Calculated properties

When a C atom (in C4H11O3Si; bonded to 2 H, O and C; one of 2 alike) of the adsorbed product of the step O-Si(OEt)3* + H2O → O-Si(OH)(OEt)2* + EtOH (earlier: Si(OEt)4 binds at O-H and loses OEt as EtOH) on silanol-terminated SiO$_{2}$ (α-cristobalite, (101) face) with 4.9 single ≡Si–OH sites per nm² (surface concentration Γ = 0.61 nm⁻²) is calculated with r2SCAN ΔSCF on r2SCAN+rVV10 geometries (remark: its lab check passed, but had no case like this; the product may have lower forms), the C 1s core-electron binding energy (CEBE) from the adsorbate-free substrate's vacuum level on a scale anchored to one measured line is 292.18 eV.